Compound & Case & Theory & Remark & 0 K thermochemical threshold energy [eV] \\
\hline
the gas-phase dissociative ionization e⁻ + Nb(NMe2) → Nb⁺ + NMe2 + 2 e⁻ & - & CCSD(T)//ωB97X-D3(BJ) & not checked against measurements; an atom's spin-orbit lowering may be too small & 10.33 \\
gas-phase dissociative ionization e⁻ + SnMe3(SiH3) → SnMe3 + SiH3⁺ + 2 e⁻ & - & r2SCAN-D4//ωB97X-D3(BJ) & not checked against measurements & 11.00 \\
gas-phase dissociative ionization e⁻ + Y(SMe)3 → Y(SMe)2 + SMe⁺ + 2 e⁻ & - & B2GP-PLYP-D3(BJ)//ωB97X-D3(BJ) & not checked against measurements & 13.02 \\
dissociative electron attachment to gas-phase MoHCl$_3$ yielding H⁻ and MoCl$_3$ & - & ωB97M-V//ωB97X-D3(BJ) & not checked against measurements & 1.59 \\
reaction IrF(CO)$_3$(g) + e⁻ → Ir(CO)$_3$⁺(g) + F(g) + 2e⁻ & - & ωB97M-V//ωB97X-D3(BJ) & not checked against measurements & 12.26 \\
gas-phase dissociative ionization e⁻ + IrMe(CO)2 → Ir(CO)2 + CH3⁺ + 2 e⁻ & - & PBE0-D3(BJ)//ωB97X-D3(BJ) & not checked against measurements & 12.38 \\
reaction CHFI$_2$(g) + e⁻ → CHI$_2$⁺(g) + F⁻(g) + e⁻ & - & ωB97M-V//ωB97X-D3(BJ) & not checked against measurements & 8.96 \\
dissociative electron attachment to gas-phase NFBr$_2$ yielding Br⁻ and NFBr & - & CCSD(T)//ωB97X-D3(BJ) & not checked against measurements & -2.11 \\
the gas-phase dissociative electron attachment e⁻ + HfOI → HfO + I⁻ & - & r2SCAN-D4//ωB97X-D3(BJ) & not checked against measurements & 0.28 \\
the gas-phase dissociative electron attachment e⁻ + HfMe(OMe) → HfMe + OCH3⁻ & - & r2SCAN-D4//ωB97X-D3(BJ) & not checked against measurements & 3.47 \\
gas-phase dissociative ionization e⁻ + InCl3(py) → InCl3⁺ + pyridine + 2 e⁻ & py: pyridine & B2GP-PLYP-D3(BJ)//ωB97X-D3(BJ) & not checked against measurements & 12.50 \\
gas-phase ion-pair formation e⁻ + PMe2(NEt2) → PMe(NEt2)⁺ + CH3⁻ + e⁻ & - & ωB97M-V//ωB97X-D3(BJ) & not checked against measurements & 8.90 \\
reaction SiHCl$_2$I(g) + e⁻ → SiHCl$_2$⁺(g) + I⁻(g) + e⁻ & - & CCSD(T)//ωB97X-D3(BJ) & not checked against measurements & 7.94 \\
ionizing electron–Bi(OH)$_2$ collision producing Bi(OH) + OH⁺ + 2e in the gas phase & - & PBE0-D3(BJ)//ωB97X-D3(BJ) & not checked against measurements & 15.61 \\
gas-phase electron-impact dissociative ionization e + Ti(SH)$_3$ → Ti(SH)$_2$⁺ + SH + 2e & - & PBE0-D3(BJ)//ωB97X-D3(BJ) & not checked against measurements & 10.83 \\
the gas-phase ion-pair formation e⁻ + TaCl5(py) → TaCl5⁻ + pyridine⁺ + e⁻ & py: pyridine & ωB97M-V//ωB97X-D3(BJ) & not checked against measurements & 7.69 \\
dissociative electron capture by gaseous AlCl2(NCO) to give AlCl(NCO)⁻ and atomic chlorine & - & B2GP-PLYP-D3(BJ)//ωB97X-D3(BJ) & not checked against measurements & 2.69 \\
gas-phase electron-impact dissociative ionization e + Bi(NH$_2$)$_2$ → Bi(NH$_2$)⁺ + NH$_2$ + 2e & - & CCSD(T)//ωB97X-D3(BJ) & not checked against measurements & 9.23 \\
gas-phase dissociative electron attachment e⁻ + GaMe2(GeH3) → GaMe(GeH3)⁻ + CH3 & - & r2SCAN-D4//ωB97X-D3(BJ) & not checked against measurements & 1.39 \\
gas-phase dissociative ionization e⁻ + Zn(OtBu) → Zn⁺ + OtBu + 2 e⁻ & - & CCSD(T)//ωB97X-D3(BJ) & not checked against measurements & 10.87 \\
dissociative electron attachment to gas-phase TiF$_2$Cl yielding F⁻ and TiFCl & - & r2SCAN-D4//ωB97X-D3(BJ) & not checked against measurements & 3.10 \\
gas-phase electron-impact dissociative ionization e + ZrCl(OH)$_3$ → ZrCl(OH)$_2$⁺ + OH + 2e & - & PBE0-D3(BJ)//ωB97X-D3(BJ) & not checked against measurements & 12.09 \\
the gas-phase ion-pair formation e⁻ + PtOBr2 → PtOBr⁺ + Br⁻ + e⁻ & - & ωB97M-V//ωB97X-D3(BJ) & not checked against measurements; a ground state's spin is unsure & 8.60 \\
gas-phase dissociative ionization e⁻ + MeSH → CH3⁺ + SH + 2 e⁻ & parent molecule: methanethiol & ωB97M-V//ωB97X-D3(BJ) & not checked against measurements & 12.90 \\